| crystal | system | functional | remark | result |
|---|---|---|---|---|
| Cl–Si(100)(2×1) with one Si–Cl bond per dimer atom | Mo atom (in Cl2MoO2; bonded to 2 O and 2 Cl, and to Cl of the surface) of reacted MoO2Cl2 (turned into Cl3MoO2 (with Cl from the slab, on Si)), coverage 0.85 per nm² | r²SCAN+rVV10 | other products may be lower | shortest Mo–O bond length 1.65 angstrom; longest Mo-O bond distance 1.87 angstrom; shortest Mo–Cl bond length 2.29 angstrom; longest Mo-Cl bond distance 2.37 angstrom; distance from adsorbate Mo to the bonded surface Cl atom 2.26 angstrom; height above the topmost non-hydrogen atom of the adsorbate-free surface 1.1 angstrom |
| 0.5 ML O(3-fold hollow)/Mo(110)-(2×1) | surface Mo atom (bonded to 2 O and 10 Mo, and to O and C of the adsorbate; 1.0 Å below the adsorbate-free surface's top heavy atom) beside intact adsorbed W(CO)6, coverage 0.89 per nm² | r²SCAN+rVV10 | at best metastable, as a reacted form is lower | shortest Mo–O bond length 2.05 angstrom; longest Mo-O bond distance 2.08 angstrom; length of the shortest molybdenum–molybdenum bond 2.63 angstrom; longest Mo–Mo bond 3.22 angstrom; surface–adsorbate Mo–O bond length 2.21 angstrom; surface–adsorbate Mo–C bond length 2.48 angstrom |